First-principles data

crystal, system, functional, shortest In-N distance to the leaving group in the reactant geometry [Å], longest In-N(leaving ligand) distance in the reactant geometry [Å], total Mayer-Wiberg bond order to the leaving ligand, "q_Bader(LG), reactant (LG = leaving group) [e]", unrelaxed electronic dissociation energy [kJ mol⁻¹]
gas-phase reaction InMe2(Me-amd) → InMe2 + Me-amd, "Me-amd: N,N'-dimethylacetamidinato", PBE0-D3(BJ), 2.226, 2.229, 0.94, -0.61, 380